Computed values

With r²SCAN, we obtain for a (201)-oriented surface of barium cadmium oxide Ba2Cd3O5 (C2/m) an E_surf of 0.83 J m⁻².

Calculations on a (301)-oriented surface of sodium mercury telluride Na16Hg3Te8 (I4/mmm) with r2SCAN+rVV10 yield an E_surf of 0.34 J m⁻².